{"compound": "ordered Mg0.25Cd0.25Zn0.5O", "space_group": "Pm", "method": "PBEsol", "electron effective mass [m0]": 0.17}